{"formula": "zinc-blende ZnS", "sg": "F-43m", "case": "Ag on Zn's site, net spin 2 μB at charge +1 and 1 μB at charge 0", "xc": "DD-r²SCAN + one-dimensional multiphonon theory with HSE06 coupling", "remark": "from an extrapolated curve; such values missed their lab check badly, and real capture can be far faster", "direct multiphonon hole capture cross-section at 300 K, charge state 0 [cm²]": 3.2e-14}
{"formula": "diamond cubic Si", "sg": "Fd-3m", "case": "Zn on Si's site next to interstitial Cr, net spin 4 μB at charge 0 and 5 μB at charge -1", "xc": "DD-r²SCAN + one-dimensional multiphonon theory with HSE06 coupling", "remark": "from an extrapolated curve; depends on where the coupling is taken; such values missed their lab check badly, and real capture can be far faster", "electron capture cross section by direct multiphonon emission at 300 K for the defect in charge state 0 [cm²]": 7.8e-17}
{"formula": "w-AlN", "case": "platinum at the aluminum position (Pt_Al), total magnetization (μB): 2 for q = -1, 1 for q = -2", "xc": "r²SCAN + one-dimensional multiphonon theory with HSE06 coupling", "remark": "from an extrapolated curve; such values missed their lab check badly, and real capture can be far faster", "electron capture cross section by direct multiphonon emission at 300 K for the defect in charge state -1 [cm²]": 1.3e-22}
{"formula": "anatase (TiO2)", "case": "magnesium at the titanium position (Mg_Ti), total magnetization (μB): 1 for q = +1, 0 for q = 0", "xc": "HSE06 + one-dimensional multiphonon theory", "remark": "the same atoms are lower as another defect; the host also self-traps holes; from an extrapolated curve; such values missed their lab check badly, and real capture can be far faster", "direct multiphonon hole capture cross-section at 300 K, charge state 0 [cm²]": 3.4e-15, "direct multiphonon hole capture cross-section at 150 K, charge state 0 [cm²]": 3.9e-15, "direct multiphonon hole capture cross-section at 450 K, charge state 0 [cm²]": 3.3e-15, "nonradiative hole capture coefficient at 300 K, direct multiphonon emission, for a centre initially in charge state 0 [cm³/s]": 3.3e-08, "local Arrhenius activation energy of the cross-section for capturing a hole at charge 0, near 300 K [eV]": 0.00}
{"formula": "HfZrO4", "sg": "Pc", "case": "zinc at the hafnium position (Zn_Hf), total magnetization (μB): 1 for q = -1, 0 for q = -2", "xc": "HSE06 + one-dimensional multiphonon theory", "remark": "one charge is never the lowest (negative U); the carrier changes its orbital on the way; the host also self-traps holes; from an extrapolated curve; near or past the s-wave limit, so it only shows fast capture; such values missed their lab check badly, and real capture can be far faster", "direct multiphonon hole capture cross-section at 300 K, charge state -2 [cm²]": 7.5e-13, "direct multiphonon hole capture cross-section at 150 K, charge state -2 [cm²]": 1.7e-12, "direct multiphonon hole capture cross-section at 450 K, charge state -2 [cm²]": 4.5e-13, "nonradiative hole capture coefficient at 300 K, direct multiphonon emission, for a centre initially in charge state -2 [cm³/s]": 5.6e-06, "local Arrhenius activation energy of the cross-section for capturing a hole at charge -2, near 300 K [eV]": -0.03}
{"formula": "alpha-Al2O3", "sg": "R-3c", "case": "W on Al's site, net spin 3 μB at charge 0 and 2 μB at charge -1", "xc": "r²SCAN + one-dimensional multiphonon theory with HSE06 coupling", "remark": "a lower state was found; other routes probably dominate; such values missed their lab check badly, and real capture can be far faster", "electron capture cross section by direct multiphonon emission at 300 K for the defect in charge state 0 [cm²]": 1.5e-17}
{"formula": "cubic In2O3", "case": "titanium-vacancy pair (Ti_In–Vac_In), on In bonded to 6 O at 2.18 Å on average and In bonded to 6 O at 2.19 Å on average, magnetization 1 μB per cell at charge +1 and 0 μB per cell at charge 0", "xc": "DD-r²SCAN + one-dimensional multiphonon theory with HSE06 coupling", "remark": "one charge is never the lowest (negative U); the host also self-traps holes; from an extrapolated curve; such values missed their lab check badly, and real capture can be far faster", "direct multiphonon hole capture cross-section at 300 K, charge state 0 [cm²]": 8.5e-17}
{"formula": "m-ZrO2", "case": "arsenic at the oxygen position (As_O), at the O site with 4 Zr neighbors (average distance 2.21 Å), spin moment 1 μB in the +4 charge state and 0 μB in the +3 charge state", "xc": "r²SCAN + one-dimensional multiphonon theory with HSE06 coupling", "remark": "it has rearranged away from the named sites; one charge is never the lowest (negative U); the host also self-traps holes; the repulsion is overstated; depends on where the coupling is taken; such values missed their lab check badly, and real capture can be far faster", "direct multiphonon hole capture cross-section at 300 K, charge state +3 [cm²]": 9.9e-22}
{"formula": "zinc-blende GaAs", "case": "tellurium-vacancy pair (Te_As–Vac_As), total magnetization (μB): 1 for q = +1, 0 for q = 0", "xc": "r²SCAN + one-dimensional multiphonon theory with HSE06 coupling", "remark": "one charge is never the lowest (negative U); one vibration describes it poorly; from an extrapolated curve; such values missed their lab check badly, and real capture can be far faster", "direct multiphonon hole capture cross-section at 300 K, charge state 0 [cm²]": 2.4e-15}
{"formula": "monoclinic HfO2", "sg": "P21/c", "case": "Ca on Hf's site next to a vacancy of O, on the O site with 3 Hf neighbours at a mean 2.08 Å, net spin 1 μB at charge -1 and 0 μB at charge -2, in a metastable form at charge -2", "xc": "DD-r²SCAN + one-dimensional multiphonon theory with HSE06 coupling", "remark": "such values missed their lab check badly, and real capture can be far faster", "electron capture cross section by direct multiphonon emission at 300 K for the defect in charge state -1 [cm²]": 7.6e-18}
{"formula": "wurtzite GaN", "case": "phosphorus-scandium pair (P_N–Sc_Ga), total magnetization (μB): 1 for q = +1, 0 for q = 0", "xc": "r²SCAN + one-dimensional multiphonon theory with HSE06 coupling", "remark": "the pair isn't bound at some charges; one charge would lose its carrier to a band; such values missed their lab check badly, and real capture can be far faster", "direct multiphonon hole capture cross-section at 300 K, charge state 0 [cm²]": 2.4e-18}
{"formula": "wurtzite ZnO", "sg": "P6_3mc", "case": "copper-vacancy pair (Cu_Zn–Vac_Zn), total magnetization (μB): 3 for q = 0, 2 for q = -1", "xc": "HSE06 + one-dimensional multiphonon theory", "remark": "a lower electronic state was found; the carrier changes its orbital on the way; from an extrapolated curve; near or past the s-wave limit, so it only shows fast capture; such values missed their lab check badly, and real capture can be far faster", "direct multiphonon hole capture cross-section at 300 K, charge state -1 [cm²]": 7e-13, "direct multiphonon hole capture cross-section at 150 K, charge state -1 [cm²]": 1.3e-12, "direct multiphonon hole capture cross-section at 450 K, charge state -1 [cm²]": 4.6e-13, "nonradiative hole capture coefficient at 300 K, direct multiphonon emission, for a centre initially in charge state -1 [cm³/s]": 6.3e-06, "local Arrhenius activation energy of the cross-section for capturing a hole at charge -1, near 300 K [eV]": -0.03}
{"formula": "tetragonal SrTiO3", "sg": "I4/mcm", "case": "Tc on Ti's site, net spin 0 μB at charge +3 and 1 μB at charge +2", "xc": "HISS + one-dimensional multiphonon theory with HSE06 coupling", "remark": "depends on the cell's size; may include a distortion of the host itself; other routes probably dominate; such values missed their lab check badly, and real capture can be far faster", "direct multiphonon hole capture cross-section at 300 K, charge state +2 [cm²]": 2.3e-17}
{"formula": "4H-SiC", "sg": "P63mc", "case": "P on C's site next to Ti on Si's site, on the quasi-cubic site of C and the quasi-cubic site of Si, net spin 0 μB at charge +1 and 1 μB at charge 0", "xc": "HISS + one-dimensional multiphonon theory with HSE06 coupling", "remark": "from an extrapolated curve; depends on where the coupling is taken; such values missed their lab check badly, and real capture can be far faster", "electron capture cross section by direct multiphonon emission at 300 K for the defect in charge state +1 [cm²]": 4.6e-16}
{"formula": "sinoite (Si2N2O)", "case": "antimony at the silicon position (Sb_Si), total magnetization (μB): 1 for q = -2, 0 for q = -3, metastable minimum for q = -3", "xc": "r²SCAN + one-dimensional multiphonon theory with HSE06 coupling", "remark": "one charge is never the lowest (negative U); the same atoms are lower as another defect; the repulsion is overstated; depends on where the coupling is taken; such values missed their lab check badly, and real capture can be far faster", "electron capture cross section by direct multiphonon emission at 300 K for the defect in charge state -2 [cm²]": 5.4e-22}
{"formula": "rutile SnO2", "sg": "P4_2/mnm", "case": "scandium at the tin position (Sc_Sn), total magnetization (μB): 1 for q = 0, 0 for q = -1", "xc": "HSE06 + one-dimensional multiphonon theory", "remark": "the carrier changes its orbital on the way; from an extrapolated curve; near or past the s-wave limit, so it only shows fast capture; such values missed their lab check badly, and real capture can be far faster", "direct multiphonon hole capture cross-section at 300 K, charge state -1 [cm²]": 2.5e-13, "direct multiphonon hole capture cross-section at 150 K, charge state -1 [cm²]": 3e-13, "direct multiphonon hole capture cross-section at 450 K, charge state -1 [cm²]": 2.3e-13, "nonradiative hole capture coefficient at 300 K, direct multiphonon emission, for a centre initially in charge state -1 [cm³/s]": 2.5e-06, "local Arrhenius activation energy of the cross-section for capturing a hole at charge -1, near 300 K [eV]": 0.00}